First-principles data

* SnMn₃ (0001) surface [P6₃/mmc, no. 194], 4.2 Å thin film: DFT (PBEsol) mean nearest-neighbour distance 2.529 angstrom, distance between the top and bottom atomic planes of the slab 3.006 angstrom, shortest interatomic contact 2.457 angstrom
* Ti₃CN₂ (010) surface [C2/c, no. 15], 4.5 Å thin film: DFT (PBEsol) mean nearest-neighbour distance 2.054 angstrom, distance between the top and bottom atomic planes of the slab 3.117 angstrom, shortest interatomic contact 2.016 angstrom
* GaV₄S₈ (001) surface [F4̄3m, no. 216], 14.4 Å thin film: DFT (PBEsol) mean nearest-neighbour distance 2.268 angstrom, distance between the top and bottom atomic planes of the slab 12.26 angstrom, shortest interatomic contact 2.198 angstrom
* TiHfN₂Cl₂ [P2₁/m, no. 11], 2D sheet, 2-layer slab: PBE+D3(BJ) mean nearest-neighbour distance 2.191 angstrom, thickness between the outermost atoms 13.65 angstrom, average layer spacing d_avg 7.928 angstrom
* antimony telluride [Pnma, no. 62], 2D sheet, 2-layer slab: PBE+D3(BJ) mean nearest-neighbour distance 2.903 angstrom, thickness between the outermost atoms 12.64 angstrom, average layer spacing d_avg 6.694 angstrom
* MoSeTe [P2₁/m, no. 11], 2D sheet, 2-layer slab: PBE+D3(BJ) mean nearest-neighbour distance 2.605 angstrom, thickness between the outermost atoms 10.29 angstrom, average layer spacing d_avg 6.565 angstrom
* AuInSn [C2/m], (001) surface, 17.4 Å film: DFT (PBE) mean nearest-neighbour distance 2.869 angstrom, distance between the top and bottom atomic planes of the slab 14.56 angstrom, shortest interatomic contact 2.819 angstrom
* 1T-hafnium disulfide [P3̄m1, no. 164], 2D sheet, 3-layer slab: PBE+D3(BJ) mean nearest-neighbour distance 2.543 angstrom, thickness between the outermost atoms 14.46 angstrom, average layer spacing d_avg 5.772 angstrom
* O2-LiCoO2 [P63mc], (11-20) surface, 7.0 Å film: DFT (PBEsol) mean nearest-neighbour distance 1.869 angstrom, distance between the top and bottom atomic planes of the slab 5.474 angstrom, shortest interatomic contact 1.816 angstrom
* SnGeSSe [Pmc2₁, no. 26], 2D sheet, layer number N = 1: rev-vdW-DF2 mean nearest-neighbour distance 2.556 angstrom, thickness between the outermost atoms 2.783 angstrom, lattice parameter a 3.938 angstrom, unit-cell parameter b 4.475 angstrom
* MoOS (110) surface [F4̄3m, no. 216], 5.9 Å thin film: DFT (PBE) mean nearest-neighbour distance 2.184 angstrom, distance between the top and bottom atomic planes of the slab 4.561 angstrom, shortest interatomic contact 2.000 angstrom
* Al₄P₃As (010) surface [Cm, no. 8], 3.9 Å thin film: r2SCAN meta-GGA mean nearest-neighbour distance 2.297 angstrom, distance between the top and bottom atomic planes of the slab 2.617 angstrom, shortest interatomic contact 2.279 angstrom
* zinc blende indium antimonide (110) surface, 4.6 Å thin film: DFT-LDA mean nearest-neighbour distance 2.758 angstrom, distance between the top and bottom atomic planes of the slab 2.920 angstrom, shortest interatomic contact 2.758 angstrom
* WMoTe4 [Pmmn], sheet, 1 layer: rev-vdW-DF2 mean nearest-neighbour distance 2.730 angstrom, thickness between the outermost atoms 3.635 angstrom, lattice parameter a 3.532 angstrom, unit-cell parameter b 6.119 angstrom
* CaMnSn [P4/nmm], (100) surface, 6.7 Å film: DFT (PBEsol) (remark: not the ground state) mean nearest-neighbour distance 2.795 angstrom, distance between the top and bottom atomic planes of the slab 4.559 angstrom, shortest interatomic contact 2.626 angstrom
* magnesium oxide (110) surface [Fm3̄m, no. 225], 16.4 Å thin film: DFT (PBEsol) mean nearest-neighbour distance 2.068 angstrom, distance between the top and bottom atomic planes of the slab 14.81 angstrom, shortest interatomic contact 2.007 angstrom